crystal & symmetry & case & theory & remark & result \\
\hline
ZnMgGe$_2$O$_6$ & C2/c & - & GGA-PBEsol & - & mixing enthalpy with respect to C2/c MgGeO$_3$ and C2/c ZnGeO$_3$ -2.246 meV atom⁻¹ \\
Si$_2$CGe (11$\bar{2}$0) & P3m1 & film thickness 10.4 Å & PW91 & - & electronic density of states near the Fermi level (within about 0.2 eV) 0.177 states/eV per atom \\
InSc$_2$Y$_2$N$_5$ & I4/mmm & C dopant on a N site (next to 5 Sc and 1 Y), 10% C-doped & GGA-PBE & doubtful & total magnetization of the cell 0.395 μ_B; highest spin magnetic moment among all atomic sites 0.110 μ_B \\
WO3 & P21/c & N substituting for O (site 2 of 3), 8.33% N & HSE & - & calculated occupied-unoccupied gap 0.673 eV; total magnetization of the cell 1 μ_B; highest spin magnetic moment among all atomic sites 0.570 μ_B \\
Pt$_3$Se$_2$Te$_4$ (010) & Cm & film thickness 6.0 Å & GGA-PBE & - & γ$_{surf}$ 0.65 J/m^2 \\
BVO (BiVO$_4$) & P4/nbm & (100) facet, film thickness 8.4 Å & r²SCAN+rVV10 & - & calculated VBM–CBM gap 1.57 eV \\
lautite (CuAsS) & - & (100) facet, film thickness 5.6 Å & r²SCAN & - & mean distance to the closest neighbouring atom 2.231 angstrom; slab thickness between the outermost nuclei 3.944 angstrom; closest atom–atom distance 2.224 angstrom \\
NbW & Cmme & - & MACE-MPA-0 (machine-learned potential) & - & atomic volume 17.1 Å³ per atom \\
calcium fluoride (CaF$_2$) & Fm$\bar{3}$m & neutral F vacancy, 24-atom host supercell & GGA-PBE & - & total magnetization of the cell 1 μ_B; highest spin magnetic moment among all atomic sites 0.043 μ_B \\
BiSbSTe$_2$ & Cm & - & r²SCAN & - & E$_f$ -0.24 eV per atom \\
In$_2$ClI & C2/m & - & GGA-PBEsol & doubtful & hole effective mass m$_h$* harmonically averaged over directions 0.251 m_e \\
AsP (11$\bar{2}$0) & R3m & film thickness 5.4 Å & GGA-PBEsol & - & γ$_{surf}$ 0.66 J/m^2 \\
Mg3CdZn2O6 & P3m1 & neutral Mg-on-Zn antisite (site 1 of 2), 36-atom cell, from the pure elements & SevenNet-0 (machine-learned potential) & - & E$_{form}$ -2.32 eV \\
CaLiP (10$\bar{1}$0) & P$\bar{6}$2m & film thickness 12.0 Å & DFT-LDA & doubtful: it includes the strain energy of another functional's geometry & γ$_{surf}$ 1.15 J/m^2 \\
In$_3$As$_2$Sb & P3m1 & - & SevenNet-l3i5+D3(BJ) (machine-learned potential) & - & atomic volume 30.7 Å³ per atom \\
Ga$_2$PBr & - & sheet & GGA-PBEsol & - & mean distance to the closest neighbouring atom 2.444 angstrom; vertical height h between the lowest and highest atoms 8.698 angstrom; lattice parameter a 3.578 angstrom; cell parameter along the b axis 4.905 angstrom; average distance d$_{avg}$ from Ga to the 4 nearest atoms 2.480 angstrom \\